Compound; Space group; System; Theory; Remark; γ_surf [J m-2]
intermetallic Ta2Mo3(101) surface; P4/mmm, tetragonal; d_slab = 12.5 Å; HSE; doubtful: it includes the strain energy of another functional's geometry; 3.59
Y5InSe4 (yttrium indium selenide); I4/m, tetragonal; (110) surface plane, d_slab = 12.9 Å; GGA-PBEsol; -; 0.83
Cs2RbI3 (cesium rubidium iodide); Immm, orthorhombic; (100) surface plane, d_slab = 5.3 Å; r²SCAN; -; 0.15
ordered SrMg0.5Zn0.5(110) surface; Fm-3m, cubic; d_slab = 8.4 Å; r²SCAN+D3(BJ)-ATM; -; 0.61
Ge3Si2C(11-20) surface; P3m1, trigonal; d_slab = 7.3 Å; PET-MAD-S 1.6 (machine-learned potential); -; 0.71
intermetallic BaPtPdAl2(110) surface; Cmme, orthorhombic; d_slab = 4.5 Å; r²SCAN+SOC; doubtful: it includes the strain energy of another functional's geometry; 0.82
Sc5ZrRh4; P4/mmm; (110) surface, 4.5 Å film; r²SCAN+SOC; doubtful: it includes the strain energy of another functional's geometry; 1.50
intermetallic HfZrBi(110) surface; I4mm, tetragonal; d_slab = 7.9 Å; HISS; doubtful: it includes the strain energy of another functional's geometry; 1.42